When Ir$_{2}$GaAl [#123] is calculated with r²SCAN, the formation energy is -0.75 eV/atom.